Ga4AlSb5 (space group I-4) was studied in r2SCAN+D3(BJ), where its mean electron mass equals 0.04 m_e.
MoWS$_2$Se$_2$ (space group Cm) (+0.75% biaxial strain in the (100) plane) was studied in DFT (LDA) (remark: doubtful), where its mean electron mass equals 1.04 m_e.
Within DFT (PBE), BiSbO$_4$ (space group Cmmm) is found to have a mean electron mass of 0.37 m_e.
MoSSe (space group P3m1) was studied in PBE+D3(BJ), where its mean electron mass equals 0.64 m_e.